Computed values

Ba2UCrO6 (P4/mmm), P4/mmm-ordered, unlike-pair fraction 67% by MACE-MPA-0 (machine-learned potential) -> total-energy difference E − E(ordered Fm-3m) 76.32 meV atom⁻¹
CrPt6Cu (P4/mmm), P4/mmm-ordered, unlike-pair fraction 33% by DFT-LDA (remark: doubtful: it includes the strain energy of another functional's geometry) -> total-energy difference E − E(ordered Fm-3m) -17.86 meV atom⁻¹